DFT results

* Bi6O8S in R-3, at a pressure of 10 GPa: rev-vdW-DF2 theoretical band gap 1.69 eV
* Cd6TiO8 in Fm-3m: PBEsol theoretical band gap 0.19 eV
* Sn2SeSO10 in C2: r2SCAN theoretical band gap 2.95 eV
* Co2C in Pnnm: MVS theoretical band gap 0.00 eV